First-principles data

DFT (r2SCAN) gives a Ni4Mg3P4(011) slab (Immm, No. 71) (NM calculation) a surface energy of 1.2 J/m².
a learned potential, on slabs that it relaxed and DFT didn't predicts that Hf3CsN4 (P6_3/mmc, No. 194) has a mean surface energy of the equilibrium shape, from slabs that a learned potential relaxed and DFT didn't of 0.51 J/m², a share of the equilibrium shape on its main form of face, from slabs that a learned potential relaxed and DFT didn't of 79 %, a flatness of the equilibrium shape, from slabs that a learned potential relaxed and DFT didn't of 7.12, an elongation of the equilibrium shape, from slabs that a learned potential relaxed and DFT didn't of 1 and a sphericity of the equilibrium shape, from slabs that a learned potential relaxed and DFT didn't of 0.53.